First-principles data

[r2SCAN meta-GGA] WCuNi2 intermetallic (#119): lowest ω_opt(Γ) (< 0 if imaginary) = 172.4 cm^-1
[HSE06 hybrid DFT] Br2 Cd1 O2 Pb1 Sr1 (#8): V/N = 24 Å³/atom
[SevenNet-l3i5 (machine-learned potential)] MgHgZnCdTe4 (Cm): lowest ω_opt(Γ) (< 0 if imaginary) = 21.81 cm^-1
[HSE06 hybrid DFT] Mo2SnC (molybdenum tin carbide) (#187): density of electronic states g(E) within roughly 0.2 eV on either side of the Fermi level = 0.569 states/eV per atom, Fermi-surface average of v_F = 5.519 10⁵ m/s, G_Hill = 108.8 GPa, aggregate Young's modulus Y (VRH) = 279.1 GPa, elastic tensor component C11 = 340.0 GPa, elastic tensor component C12 = 157.0 GPa